DFT results

We ran r²SCAN on Ge diffusing by the vacancy mechanism in hexagonal C1 Mo1 (P-6m2) (on the Mo sublattice, in a pair with one Mo vacancy) and found that its Bader charge of Ge in the lowest-energy configuration is 1.32 e, its Ge magnetic moment in the lowest-energy configuration is 0 μ_B, its relaxation volume Ω_rel of the lowest-energy state is 2.1 Å3 and its minimum Ge-C distance in the ground state is 1.88 Å.
We ran r²SCAN on a complex of a H interstitial defect and Sb at a substitutional site in Ge (0 charge state, lattice parameters fixed at experimental values) and found that its average partial charge from Bader analysis of 3 germanium atoms 6.2 Å away from the defect center is -0.01 e.
When a complex of an Y substitutional on Zr and a Ge substitutional on Zr in baddeleyite (ZrO2) (charge -1, atom: Ge with 6 O at 1.85 to 2.11 Å, part of the defect) is calculated with r²SCAN, the ground-state Bader charge of Ge is 2.48 e.
We ran r²SCAN on an extra Ge atom in amorphous Ta39Al14N47 (relaxed from the largest voids, mean over sites) (remark: a learned potential made the glass) and found that its Bader charge of Ge at the saddle point of the lowest-barrier hop is -0.73 e, its Bader volume of Ge at the saddle point of the lowest-barrier hop is 20.4 Å3, its magnetic moment of Ge at the saddle point of the jump with the lowest migration barrier is 0 μ_B and its minimum Ge–neighbour separation at the saddle point of the most facile hop is 2.36 Å.
We ran r²SCAN on a Ge substitutional on C in cubic C1 Ti1 (Fm-3m) and found that its partial charge on germanium from Bader analysis is -0.89 e, its Ge magnetic moment is 0 μ_B, its trace of the relaxation volume tensor is 12.5 Å3 and its minimum Ge-Ti distance is 2.35 Å.
We ran r²SCAN on a Ge substitutional on Al in tetragonal Al3 Nb1 (I4/mmm) (most stable of the symmetry-inequivalent sites) and found that its partial charge on germanium from Bader analysis is -1.37 e, its Ge magnetic moment is 0 μ_B, its trace of the relaxation volume tensor is -1.1 Å3, its minimum Ge-Al distance is 2.72 Å and its minimum Ge-Nb distance is 2.85 Å.
We ran r²SCAN on Ge hopping between interstitial positions in tetragonal N3 Ta4 (I4/mmm) (vacancy-ordered rock-salt structure) and found that its Bader charge of Ge in the lowest-energy configuration is -1.13 e, its Ge magnetic moment in the lowest-energy configuration is 0 μ_B, its relaxation volume Ω_rel of the lowest-energy state is 15.5 Å3, its minimum Ge-Ta distance in the ground state is 2.38 Å and its minimum Ge-N distance in the ground state is 3.03 Å.
When a Ge substitutional on N in hexagonal N6 Ta5 (P63/mcm) is calculated with r²SCAN, the partial charge on germanium from Bader analysis is -0.64 e, the Ge magnetic moment is 0 μ_B, the trace of the relaxation volume tensor is 9.7 Å3, the minimum Ge-Ta distance is 2.39 Å and the minimum Ge-N distance is 2.60 Å.
We ran r²SCAN on an extra Ge atom in amorphous ZrO2 (charge +3, mean over cells' lowest sites) (remark: a learned potential made the glass; charge or spin leaves the guest in some cells) and found that its Bader partial charge of germanium is 2.05 e and its total spin magnetic moment is 1 μ_B.
When an extra Ge atom in amorphous TaB2 (relaxed from the largest voids, mean over sites) is calculated with r²SCAN (remark: a learned potential made the glass), the Bader charge of Ge at the saddle point of the lowest-barrier hop is -0.07 e, the Bader volume of Ge at the saddle point of the lowest-barrier hop is 14.1 Å3, the magnetic moment of Ge at the saddle point of the jump with the lowest migration barrier is 0 μ_B and the minimum Ge–neighbour separation at the saddle point of the most facile hop is 2.07 Å.
We ran r2SCAN on r2SCAN+rVV10 geometries on a surface Ge atom (bonded to 2 Ge; 0.4 Å above the adsorbate-free surface's top heavy atom) beside intact adsorbed CH2 on Si0.5Ge0.5(100)-2×1 with 1 ML of H (one on every dimer atom) (surface coverage 0.82 nm⁻²) (remark: one random arrangement of the alloy; partly dissociated, with a bond stretched by over 18%; at best metastable, as a reacted form is lower; a bond of the surface opens) and found that its Bader charge on Ge in the ground state is 0.26 e and its atoms-in-molecules (AIM) charge on Ge with the core vacancy present and its charge counted is 0.09 e.
When a Ge atom (in C10H28GeO2SbSi2; bonded to 2 O and Sb, and to O of the surface) of the adsorbed product of the step O-Ge(OEt)3* + Sb(SiMe3)3 → O-Ge(OEt)2(Sb(SiMe3)2)* + SiMe3(OEt) (earlier: Ge(OEt)4 binds at O-H and loses OEt as EtOH) on α-cristobalite SiO2(101) with 4.9 single silanols per nm² (coverage 0.61 per nm²) is calculated with r2SCAN on r2SCAN+rVV10 geometries (remark: the product may have lower forms), the Bader charge on Ge in the ground state is 1.70 e.
When Ge hopping between interstitial positions in tetragonal Ir1 O2 (P42/mnm) is calculated with r²SCAN, the QTAIM (Bader) net atomic charge of Ge at the saddle point is 2.24 e, the Ge magnetic moment at the saddle point is 0 μ_B, the saddle-point relaxation volume is 15.1 Å3 and the d_min(Ge-O) at the TS is 1.81 Å.